Computed values

When EuZn2Sn2(1 0 0) surface (space group P4/nmm) (film thickness 9.1 Å) is calculated with DFT-PBEsol, the surface energy σ is 0.69 J/m^2.
We ran HISS on half-Heusler ZrRuSb(1 1 0) surface (film thickness 6.6 Å) and found that its density of states within about 0.2 eV of the Fermi energy is 0.557 states/eV per atom.
We ran hybrid DFT (HSE06) on the neutral Cr self-interstitial (Cr_i) in AgTl2CrCl6 (space group C2/m) (30 atoms per supercell, pure elements as reference) (remark: doubtful: it includes the strain energy of another functional's geometry) and found that its defect formation enthalpy ΔHf is -0.11 eV.
We ran DFT (r2SCAN) on an isolated sheet of ZrVTe4 and found that its unit-cell parameter a is 3.828 angstrom, its b is 6.657 angstrom and its thickness d from the bottommost to the topmost atom is 3.604 angstrom.
We ran DFT (r2SCAN) on MgSiSbAs (space group I2_12_12_1) and found that its cell volume per atom is 26.6 Å³ per atom.
When Sn2Ge3SeTe4(11-20) surface (space group R3m) (film thickness 8.7 Å) is calculated with SCAN+rVV10, the CBM depth below vacuum is 4.10 eV.
When BaAg2Al (space group P6_3/mmc) is calculated with MACE-MPA-0 (machine-learned potential), the single-crystal elastic constant C44 is 14.91 GPa, the νH is 0.262, the polycrystalline longitudinal elastic wave velocity vl is 3.374 km s⁻¹, the transverse sound velocity vt of the polycrystalline aggregate is 1.917 km s⁻¹ and the Debye temperature from elastic constants is 211.1 K.
We ran DFT-PBEsol on Sr2AuN (space group P21/m) and found that its closest atom–atom distance is 2.542 angstrom.